Computed values

Task: estimate the harmonic transition-state theory on optB88-vdW//rev-vdW-DF2 result for the surface reaction NiCl₂* + H* → NiCl* + HCl* on an Al/Ni-terminated NiAl(110) slab precovered with 12.8 H adatoms per nm² (slab area 0.94 × 10⁻¹⁴ cm² per cell) (remark: the same calculation in rev-vdW-DF2 missed its lab check on clean surfaces' barriers; the layer rearranges into a higher form than its reference, and a lower one may exist).
Answer: log₁₀(k1/s⁻¹), forward step, per site with θ = 1 for each adsorbed reactant, T = 200 °C 3.4, log₁₀(k1/s⁻¹), forward step, per site with θ = 1 for each adsorbed reactant, T = 300 °C 5.4, log₁₀(k1/s⁻¹), forward step, per site with θ = 1 for each adsorbed reactant, T = 400 °C 6.8 and log10 of the reverse rate constant in s⁻¹ at 300 °C, per site at unit coverages 11.7

Task: estimate the harmonic transition-state theory on optB88-vdW//rev-vdW-DF2 result for the reaction CH₃CH₂OH* → CH₃CHOH* + H* on Mo(110) with 1.1 toluene per nm² preadsorbed (slab area 1.75 × 10⁻¹⁴ cm² per cell) (remark: the same calculation in rev-vdW-DF2 missed its lab check on clean surfaces' barriers).
Answer: log10 kf(200 °C) in s⁻¹ 5.7, log10 kf(300 °C) in s⁻¹ 6.9, log10 kf(400 °C) in s⁻¹ 7.7 and log10 of the reverse rate constant in s⁻¹ at 300 °C, per site at unit coverages 2.8

Task: estimate the harmonic transition-state theory on rev-vdW-DF2 result for the reaction RhCl3* + H* → RhCl2* + HCl* on Rh(111) precovered with 11.9 H per nm² (1.01 nm² cell) (remark: this method missed its lab check on clean surfaces' barriers; the barrier may be too high, as the path starts above the reactants' lowest state; the barrier may be too low, as DFT didn't follow the whole path; DFT didn't follow the whole path; may be too fast, as any rise to the separated fragments isn't counted).
Answer: log₁₀(k1/s⁻¹), forward step, per site with θ = 1 for each adsorbed reactant, T = 200 °C -3.4, log₁₀(k1/s⁻¹), forward step, per site with θ = 1 for each adsorbed reactant, T = 300 °C -0.5 and log₁₀(k1/s⁻¹), forward step, per site with θ = 1 for each adsorbed reactant, T = 400 °C 1.6

Q: What does harmonic transition-state theory on r2SCAN+rVV10//rev-vdW-DF2 give for the surface reaction CH₃OH* → CH₂OH* + H* over Ru(101̄5) at a Me-amd coverage of 2.4 per nm² (1.69 nm² cell, Me-amd: N,N'-dimethylacetamidinate) (remark: the same calculation in rev-vdW-DF2 missed its lab check on clean surfaces' barriers)?
A: The log10 kf(200 °C) in s⁻¹ is 7.7, the log10 kf(300 °C) in s⁻¹ is 8.5, the log10 kf(400 °C) in s⁻¹ is 9.1 and the log10 of the reverse rate constant in s⁻¹ at 300 °C, per site at unit coverages is 5.5.

Q: What does harmonic transition-state theory on RPBE//rev-vdW-DF2 give for the reaction Si2H6* → 2 SiH3* on Ru/Si-terminated CsCl-type RuSi(110) precovered with 7.2 Cl per nm² (slab area 0.97 × 10⁻¹⁴ cm² per cell) (remark: the surface itself rearranges; the layer rearranges into a higher form than its reference, and a lower one may exist)?
A: The log10 kf(200 °C) in s⁻¹ is 2.8, the log10 kf(300 °C) in s⁻¹ is 4.4, the log10 kf(400 °C) in s⁻¹ is 5.6 and the log10 of the reverse rate constant in s⁻¹ at 300 °C, per site at unit coverages is 5.2.

Q: What does harmonic transition-state theory on rev-vdW-DF2 give for the reaction WCl* → W* + Cl* on Si-terminated tetragonal WSi₂(112) precovered with 12.1 Si per nm² (slab area 1.24 × 10⁻¹⁴ cm² per cell) (remark: this method missed its lab check on clean surfaces' barriers; the surface itself rearranges)?
A: The log10 kf(200 °C) in s⁻¹ is 7.2, the log10 kf(300 °C) in s⁻¹ is 8.2 and the log10 kf(400 °C) in s⁻¹ is 8.8.

Q: What does harmonic transition-state theory on r2SCAN+rVV10//rev-vdW-DF2 give for the reaction Ir(Me-amd)(CO)2* → Ir(Me-amd)(CO)* + CO* on Ir(111) precovered with 11.2 Al per nm² (1.61 nm² cell, Me-amd: N,N'-dimethylacetamidinate) (remark: the same calculation in rev-vdW-DF2 missed its lab check on clean surfaces' barriers; the surface itself rearranges; an adsorbed state may be short-lived; the barrier may be far too high, as the path may not begin at the reactant's lowest pose; the search may have missed a lower arrangement of the layer; may be too fast, as any rise to the separated fragments isn't counted)?
A: The log10 kf(200 °C) in s⁻¹ is -6.1, the log10 kf(300 °C) in s⁻¹ is -2.6 and the log10 kf(400 °C) in s⁻¹ is -0.1.

Q: What does harmonic transition-state theory on optB88-vdW//rev-vdW-DF2 give for the reaction CH2C* → CHC* + H* on Al/Ru-terminated RuAl(110) (remark: the same calculation in rev-vdW-DF2 missed its lab check on barriers)?
A: The log10 kf(200 °C) in s⁻¹ is 6.2, the log10 kf(300 °C) in s⁻¹ is 7.4, the log10 kf(400 °C) in s⁻¹ is 8.4 and the log10 of the reverse rate constant in s⁻¹ at 300 °C, per site at unit coverages is 6.6.

Task: estimate the harmonic transition-state theory on r2SCAN+rVV10//rev-vdW-DF2 result for the step Co(CH₃N(CH₃)CH₂CHN(CH₃)CH₃)* → Co* + CH₃N(CH₃)CH₂CHN(CH₃)CH₃* on the (110) face of CoSi₂, Co/Si-terminated (remark: the same calculation in rev-vdW-DF2 missed its lab check on barriers).
Answer: log10 kf(200 °C) in s⁻¹ 9.0, log10 kf(300 °C) in s⁻¹ 9.7, log10 kf(400 °C) in s⁻¹ 10.2 and log10 of the reverse rate constant in s⁻¹ at 300 °C, per site at unit coverages 5.0

Task: estimate the harmonic transition-state theory on rev-vdW-DF2 result for the reaction Mo(C6H6)2* → Mo(C6H6)* + C6H6* on Mo/Si-terminated tetragonal MoSi2(110) (remark: this method missed its lab check on barriers; DFT didn't follow the whole path).
Answer: log10 kf(200 °C) in s⁻¹ 0.1, log10 kf(300 °C) in s⁻¹ 2.2, log10 kf(400 °C) in s⁻¹ 3.8, log10 of the reverse rate constant in s⁻¹ at 300 °C, per site at unit coverages -15.4 and log10 of the reactive sticking probability at 300 °C -6.4

Q: What does harmonic transition-state theory on r2SCAN+rVV10//rev-vdW-DF2 give for the elementary step cyclo[CH₂CH₂CH₂CH₂CH₂CH]* → cyclo[CH₂CH₂CH₂CH₂CHCH]* + H* on the Pt(111) surface (remark: the same calculation in rev-vdW-DF2 missed its lab check on barriers)?
A: The log10 kf(200 °C) in s⁻¹ is 5.8, the log10 kf(300 °C) in s⁻¹ is 7.1, the log10 kf(400 °C) in s⁻¹ is 8.0 and the log10 of the reverse rate constant in s⁻¹ at 300 °C, per site at unit coverages is 3.7.

Task: estimate the harmonic transition-state theory on r2SCAN+rVV10//rev-vdW-DF2 result for the reaction AlCpCl2* → AlCpCl* + Cl* on Al/Cu-terminated η2-CuAl(001) (axes b < c < a) (remark: the same calculation in rev-vdW-DF2 missed its lab check on barriers).
Answer: log10 kf(200 °C) in s⁻¹ 9.5, log10 kf(300 °C) in s⁻¹ 10.3, log10 kf(400 °C) in s⁻¹ 10.7, log10 of the reverse rate constant in s⁻¹ at 300 °C, per site at unit coverages 12.9 and log10 of the reactive sticking probability at 300 °C 0.0

Q: What does harmonic transition-state theory on rev-vdW-DF2 give for the reaction Al(C₂H₅)₃* → Al(C₂H₅)₂* + C₂H₅* on the Al/Sc termination of Al₃Sc(111) precovered by Br at 6.9 per nm² (slab area 1.16 × 10⁻¹⁴ cm² per cell) (remark: this method missed its lab check on clean surfaces' barriers; may be too fast, as any rise to the separated fragments isn't counted)?
A: The log10 kf(200 °C) in s⁻¹ is 0.5, the log10 kf(300 °C) in s⁻¹ is 2.6, the log10 kf(400 °C) in s⁻¹ is 4.1 and the log₁₀ of the reaction probability per gas-surface collision at 300 °C, without blocking by the layer is -10.3.

Q: What does harmonic transition-state theory on rev-vdW-DF2 give for the reaction Ti(N(CH3)2)Cl2* → Ti(N(CH3)2)Cl* + Cl* on Si/Ti-terminated Ti5Si3(0001) (remark: this method missed its lab check on barriers; the program warned about an electronic state)?
A: The log10 kf(200 °C) in s⁻¹ is 8.2, the log10 kf(300 °C) in s⁻¹ is 9.0, the log10 kf(400 °C) in s⁻¹ is 9.5 and the log10 of the reverse rate constant in s⁻¹ at 300 °C, per site at unit coverages is 5.0.

Task: estimate the harmonic transition-state theory on r2SCAN+rVV10//rev-vdW-DF2 result for Al(C₂H₅)Cl* → Al(C₂H₅)* + Cl* on θ-CuAl₂(101) (Al/Cu-terminated) (remark: the same calculation in rev-vdW-DF2 missed its lab check on barriers; the surface itself rearranges).
Answer: log10 kf(200 °C) in s⁻¹ 10.2, log10 kf(300 °C) in s⁻¹ 10.5, log10 kf(400 °C) in s⁻¹ 10.8 and log10 of the reverse rate constant in s⁻¹ at 300 °C, per site at unit coverages 8.9

Q: What does harmonic transition-state theory on r2SCAN+rVV10//rev-vdW-DF2 give for the reaction Si3H8* → SiH3SiH2* + SiH3* on Ni-terminated δ-Ni2Si(100) (axes b < a < c) precovered with 2.9 PF3 per nm² (slab area 1.05 × 10⁻¹⁴ cm² per cell) (remark: the same calculation in rev-vdW-DF2 missed its lab check on clean surfaces' barriers; the layer rearranges into a higher form than its reference, and a lower one may exist; an adsorbate has partly split; it may split as it lands; the barrier may be too low, as DFT didn't follow the whole path)?
A: The log10 kf(200 °C) in s⁻¹ is 8.5, the log10 kf(300 °C) in s⁻¹ is 9.2 and the log10 kf(400 °C) in s⁻¹ is 9.7.